Simulation summary

- potassium hexabromoosmate(IV) [Fm$\bar{3}$m], S$_{Br}$, substituted fraction x = 1/24: PBE density of states within about 0.4 eV of the Fermi level 0.428 states/eV per atom, spin polarisation near the Fermi level -57.73 %, net spin moment of the cell 4.998 μB, largest spin moment on one atom 1.312 μB
- Cu$_{2}$Ni$_{5}$Co [Pm]: EAM (force field) bulk modulus 163 GPa
- HgCdSeTe [R3m]: r2SCAN+D4 calculated band gap 0.00 eV
- aluminum arsenide, slab cut parallel to the (110) plane, film thickness ~10 Å: rSCAN electron affinity 4.55 eV
- Ga$_{4}$AsP$_{3}$ [P$\bar{4}$3m], Va$_{As}^{0}$, calculated in a cell of 32 atoms: PBE mean outward shift of the defect site's first shell of neighbours -0.224 Å, largest shift of a host atom 0.224 Å
- BiSbTe$_{2}$Se [R3m]: LDA (VWN) calculated band gap 0.16 eV
- wurtzite boron nitride, Va$_{B}^{0}$, (0001) biaxial strain ε = +1.5%, 48-atom cell, B-rich limit: LDA (remark: doubtful: it includes the strain energy of another functional's geometry) formation energy 8.62 eV
- CdSr, slab cut parallel to the (110) plane, ca. 11 Å thick, outermost strontium exchanged for calcium: PBEsol density of states within about 0.2 eV of the Fermi level 0.846 states/eV per atom
- Zr4CoAu [I422], (100) surface, 13.3 Å film: RPBE (remark: doubtful: it includes the strain energy of another functional's geometry) surface energy 1.51 J/m2
- rock salt scandium mononitride (110) surface [Fm$\bar{3}$m], t$_{film}$ = 9.6 Å: PBEsol ionization potential 3.45 eV
- Cu3Au-type InPt$_{3}$, Ga$_{In}$, substituted fraction x = 1/8: PBEsol lattice constant a 3.976 Å, mean distance from the doped site to its 12 nearest neighbours 2.773 Å, change in volume per atom -0.896 %
- Ge3Si3N8 [P-6], Ga substituting for Ge, 1 in 6: PBEsol (remark: doubtful) net spin moment of the cell 0.455 μB, largest spin moment on one atom 0.093 μB